Simulation summary

According to r2SCAN meta-GGA, Cu2Nb8O21 in C2/m has a rigidity modulus of 87 GPa and a Young modulus of 231 GPa.
At the r2SCAN+rVV10 level, LaSc2O4 in Cmcm shows a rigidity modulus of 90 GPa and a Young modulus of 230 GPa.